Calculated properties

Pr2Fe3CoGe4 (P-4m2, tetragonal) / r2SCAN, from the Fermi surface / average plasma frequency: 1.96 eV
Gd3Pd4Zn4 (Immm, orthorhombic) / r2SCAN, from the Fermi surface / average plasma frequency: 3.51 eV
Ti4Zn3Al (Pmmm) / r2SCAN, from the Fermi surface / average plasma frequency: 4.07 eV